Computed values

crystal	symmetry	method	result
tetragonal AgGaGeSe4	I-4, #82	r2SCAN+rVV10	V_zz at the Ge nucleus 1.71 ×10²¹ V/m²; quadrupole asymmetry parameter for germanium 0.00; Ge NQCC (absolute value) 8.12 MHz; Ge NQR frequency ν_NQR (highest line) 1.35 MHz; V_zz at the Se nucleus -27.4 ×10²¹ V/m²; quadrupole asymmetry parameter for selenium 1
RbRuBrCl6	P1	r2SCAN+rVV10	CBM effective mass 13.00 mₑ
cubic Nb6AlTe (niobium aluminum telluride)	Pm-3, #200	r2SCAN meta-GGA	ħω_p 2.83 eV; r.m.s. Fermi speed 1.96 ×10⁵ m/s; ρ·λ 14.0 ×10⁻¹⁶ Ω m²
rhombohedral SrCa2Ag2Al7 intermetallic	R-3m, #166	r2SCAN meta-GGA	minimum Ag–Al interatomic distance 2.72 angstrom; d_NN(Al–Al) 2.78 angstrom; minimum Ca–Al interatomic distance 3.27 angstrom; minimum Sr–Ag interatomic distance 3.27 angstrom